K3Bi2I6Br3 [P-3m1]
functional: r2SCAN+rVV10
net magnetic moment μ: 0.00 Bohr magnetons per atom

ScPdZn2 [Fm-3m]
functional: r2SCAN meta-GGA
net magnetic moment μ: 0.00 Bohr magnetons per atom

ErTiSb [I4/mmm]
functional: r2SCAN meta-GGA
remark: 4f moments left out
net magnetic moment μ: 0.00 Bohr magnetons per atom

TlAg7Cr8Zr8S32 [Fmm2]
functional: r2SCAN meta-GGA
net magnetic moment μ: 0.00 Bohr magnetons per atom

GaSiO3 [P21]
functional: r2SCAN+rVV10
net magnetic moment μ: 0.00 Bohr magnetons per atom

LuTe [P63/mmc]
functional: r2SCAN+rVV10
net magnetic moment μ: 0.00 Bohr magnetons per atom

Ba4As3 [I-43d]
functional: r2SCAN meta-GGA
net magnetic moment μ: 0.00 Bohr magnetons per atom

Sr2MoO4 [Cmce]
functional: r2SCAN+U+rVV10
net magnetic moment μ: 0.00 Bohr magnetons per atom